Simulation summary

NiAs2O6(0001) surface (space group P-31m), slab: large | the study of adsorption in HSE06 (starting from r²SCAN's structures) | adsorption energy of OH by HSE06: 1.52 eV
Li3Eu3Te2O12 garnet(110) surface | the study of adsorption in HSE06 (starting from r²SCAN's structures) | adsorption energy of OH by HSE06: 0.54 eV